Computed values

[r²SCAN ΔSCF on r²SCAN+rVV10 geometries] bare Mo(110), surface Mo atom (bonded to 10 Mo, and to Ge of the adsorbate; 0.1 Å above the adsorbate-free surface's top heavy atom) beside reacted GeH4 (split into GeH (on Mo) and 3 × H (on Mo)), coverage 0.89 per nm² (remark: its lab check passed, but had no case like this; other products may be lower): Mo 3d5/2 binding energy (referenced to the Fermi level, calibrated to one measured line) = 227.77 eV, ΔEB(Mo 3d5/2) relative to the substrate line = -0.13 eV, ΔBE_initial(Mo 3d5/2) vs. substrate peak = 0.00 eV, final-state contribution to the Mo 3d5/2 core-level shift relative to the substrate peak = -0.13 eV